## cleavage of adsorbed SiFI3 into adsorbed SiI3 and one F adatom on the Si-terminated (021) face of TiSi2 in the C49 structure (lattice constants ordered a < c < b)
rev-vdW-DF2 results
remark: not checked against measurements; the surface itself rearranges; an adsorbate has partly split
reaction energy (each species adsorbed separately): -1.16 eV